First-principles data

crystal & system & method & remark & result \\
\hline
gaseous Ni(PH3) & name: (phosphine)nickel & B2GP-PLYP-D3(BJ)//ωB97X-D3(BJ) & not checked against measurements & AIE 7.22 eV; VDE (anion) 0.99 eV \\
gaseous CoO(OH) & name: hydroxooxocobalt & PBE0-D3(BJ)//ωB97X-D3(BJ) & not checked against measurements; a ground state's spin is unsure & AIE 10.34 eV \\